formula & system & functional & remark & bond dissociation energy at 0 K [eV] \\
\hline
gas-phase dissociation ScCp3 → ScCp2 + Cp & - & ωB97M-V//ωB97X-D3(BJ) & not checked against measurements & 2.99 \\
gas-phase dissociation n-C5H12 → CH3CH2CH2CH2CH2 + H & parent molecule: pentane & ωB97M-V//ωB97X-D3(BJ) & not checked against measurements & 4.30 \\
F atom loss from gaseous WO₂F₂ to form WO₂F & - & r2SCAN-D4//ωB97X-D3(BJ) & not checked against measurements & 6.19 \\
the gas-phase dissociation SiMe2(NEtMe) → SiMe2 + NEtMe & - & B2GP-PLYP-D3(BJ)//ωB97X-D3(BJ) & not checked against measurements & 2.94 \\
the gas-phase dissociation In(SiH3)2 → In(SiH3) + SiH3 & - & B2GP-PLYP-D3(BJ)//ωB97X-D3(BJ) & not checked against measurements & 1.23 \\
loss of NCO from SiH(NCO) to give SiH in the gas phase & - & B2GP-PLYP-D3(BJ)//ωB97X-D3(BJ) & not checked against measurements & 4.79 \\
gas-phase dissociation InMe2(NMe2) → InMe(NMe2) + CH3 & - & PBE0-D3(BJ)//ωB97X-D3(BJ) & not checked against measurements & 2.63 \\
gas-phase dissociation SnMe3F → SnMe3 + F & - & CCSD(T)//ωB97X-D3(BJ) & not checked against measurements & 5.39 \\
the gas-phase dissociation PtCl4 → PtCl3 + Cl & - & ωB97M-V//ωB97X-D3(BJ) & not checked against measurements & 1.61 \\
Cl atom loss from gaseous Se(SiH₃)Cl to form Se(SiH₃) & - & B2GP-PLYP-D3(BJ)//ωB97X-D3(BJ) & not checked against measurements & 2.47 \\
the gas-phase dissociation SiCl(NHMe) → SiCl + NHMe & - & r2SCAN-D4//ωB97X-D3(BJ) & not checked against measurements & 4.07 \\
gas-phase dissociation WO2(NMe2)2 → WO2(NMe2) + NMe2 & - & PBE0-D3(BJ)//ωB97X-D3(BJ) & not checked against measurements & 3.77 \\